Simulation summary

perovskite CaTiO3 with 2 Gd for Ca and 1 Ca vacancy in 8 formula units, lowest arrangement found, stress-free, space group Pm, pseudocubic axes a ≤ b ≤ c; DFT-PBEsol (remark: not checked against measurements; the perovskite cell's tilts and polarity may come from its cation order); average inter-octahedral bond angle at the shared anions 152.7 deg; largest absolute difference between a cell angle and 90° 1.3 deg
gaseous Al(O2CH)2, name: bis(formato)aluminium; binary-encounter-Bethe (BEB) theory on G0W0 levels//ωB97X-D3(BJ) (remark: this method missed its lab check); peak electron-impact total ionization cross section (TICS) 12.5 Å²
the reaction MoO2(acac)2* → MoO2(acac)* + acac* on Mo(110) precovered with 11.4 Si per nm², 1.75 nm² cell, acac: acetylacetonate; optB88-vdW//rev-vdW-DF2 (remark: the same calculation in rev-vdW-DF2 missed its lab check on clean surfaces' barriers; the barrier may be too high, as the path starts above the reactants' lowest state; DFT didn't follow the whole path); transition-state energy relative to the adsorbed reactant 1.05 eV; saddle-point energy with respect to the gaseous reactant -2.30 eV
amorphous InGaZnO4 (cooled at 3 K/ps), Ga atom (bonded to 4 O; 3.58 Å from the defect) at an O vacancy (charge +2; the missing O was bonded to 1 In, 1 Ga and 1 Zn; nearest metals In at 2.1 Å, Ga at 2.4 Å, Zn at 2.7 Å, Ga at 3.6 Å and Ga at 3.7 Å); HSE06 on r²SCAN geometries (remark: such values missed their lab check; a learned potential made the glass; includes a lasting rearrangement of the glass; the sign means little, as η is near 1); ⁷¹Ga quadrupole coupling constant (C_Q) -17.8 MHz
wurtzite ZnO (P6₃mc, #186), S replacing O paired with a vacant Zn site, charge -2, Cs symmetry; PBEsol at r²SCAN's lattice; mean S–Zn distance (defect S to 3 Zn neighbours) 2.242 Å
Cd-doped BaTiO₃ perovskite (1 Cd replacing Ba per 8 f.u.), stress-free, space group Amm2, pseudocubic axes a ≤ b ≤ c; DFT (LDA) (remark: the same calculation in r2SCAN+rVV10 missed its lab check; functionals give different space groups; the cell is polar, so this may be a frozen ferroelectric's response; one mode may be slightly unstable); soft-mode frequency (E ∥ a) 61 1/cm; soft-mode frequency (E ∥ b) 39 1/cm; soft-mode frequency (E ∥ c) 39 1/cm; fraction of the a-axis ionic permittivity due to the soft mode 0.83; soft-mode share of the b-axis lattice permittivity 0.29; relative contribution of the soft mode to the lattice dielectric constant along c 0.29
hydroxylated (111) face of MgO with bromine in place of 13.1 of the original 13.1 bridge-bonded OH groups per square nanometer, removal of one surface atom as MgBr2(g), 0.92 nm² cell; HSE06//r²SCAN+rVV10 (remark: not checked against measurements; a rebuilt layer, which a real surface needn't reach; an upper bound); energy cost of removal at the easiest site found, with any ligands abstracted from the surface 1.97 eV
amorphous indium gallium zinc oxide with an atomic ratio of In:Ga:Zn = 2:3:1, In atom (bonded to 6 O; 3.30 Å from the defect) at an O vacancy with one H 5.5 Å away (charge +1; as H on metal; the missing O was bonded to 1 In and 2 Ga; the metals nearest to the vacant site are Ga at 1.8 Å, Ga at 2.1 Å, In at 2.3 Å, Ga at 2.8 Å and Ga at 3.3 Å); DFT (r2SCAN) (remark: such values missed their lab check, which had only other elements; a learned potential made the glass); quadrupole coupling constant C_Q of ¹¹⁵In -246 MHz; asymmetry parameter of the nuclear quadrupole interaction 0.32